{"formula": "MgNi2In", "sg": "P63/mmc", "case": "(10-10) surface, 3.7 Å film", "xc": "DFT-r2SCAN", "⟨dNN⟩ [Å]": 2.428, "film thickness (nucleus to nucleus) [Å]": 2.757, "minimum distance between any two atoms [Å]": 2.321}
{"formula": "orthorhombic ordered PbSe0.5Te0.5 (100) surface", "sg": "Pmmn", "case": "t_film = 8.8 Å", "xc": "DFT-HSE06", "⟨dNN⟩ [Å]": 2.904, "film thickness (nucleus to nucleus) [Å]": 6.985, "minimum distance between any two atoms [Å]": 2.841}